## NiSi2 [I4/mmm], neutral vacancy on the Si sublattice (VSi), 24-atom supercell at -0.75% (001) epitaxial strain
DFT (PBEsol) results
density of states within about 0.4 eV of the Fermi level: 0.272 states/eV per atom

## Ag3NiPtY3 [P-62c]
SevenNet-0 (machine-learned potential) results
volume: 22 Å³ per atom

## (11-20) BaPtTe surface [P6_3/mmc], slab thickness = 6.9 Å
DFT (PBEsol) results
ionization potential: 3.7 eV

## CdSe8W2Zn [P2]
DFT (PBEsol) results
volume: 22 Å³ per atom

## Ti3IrCo2 [P-3m1], Rh substituting for Co (site 2 of 3), 1 in 12
HSE06 hybrid DFT results
remark: doubtful: it includes the strain energy of another functional's geometry
substitution energy: -0.8 eV

## Ag2In2SiS6 [Cc], Ga substituting for Si, 1 in 4
DFT (PBEsol) results
substitution energy: 1.3 eV

## C2SiTi3 [P6_3/mmc], Li atom occupying a Ti lattice site (LiTi) (6-fold site), x_Li = 5.56%
DFT (PBEsol) results
density of states within about 0.4 eV of the Fermi level: 0.303 states/eV per atom

## ScZr2Rh4Zn [R-3m], (11-20) surface, 9.0 Å film
DFT (PBEsol) results
computed band gap: 0.0 eV

## Ag4Al3Ca2Zn [P-4m2], Pb atom occupying an Ag lattice site (PbAg) (site 3 of 3), site fraction 1/16
r2SCAN meta-GGA results
lattice constant a: 4.394 Å
lattice constant c: 10.85 Å
mean distance from the doped site to its 5 nearest neighbours: 2.824 Å
change in volume per atom: 1.575 %

## Ba2ScSbO6 [Fm-3m], S substituting for O, 1 in 24
DFT-LDA results
remark: doubtful: it includes the strain energy of another functional's geometry
substitution energy: 4.6 eV

## CoTi2, (001)-cut slab, ~10 Å thick ({100} of the parent cubic lattice)
DFT (PBEsol) results
net moment: 0.0 μB per atom

## (110) CoMgRhSi surface [F-43m], slab thickness = 6.2 Å
DFT (PBEsol) results
density of states within about 0.2 eV of the Fermi level: 0.702 states/eV per atom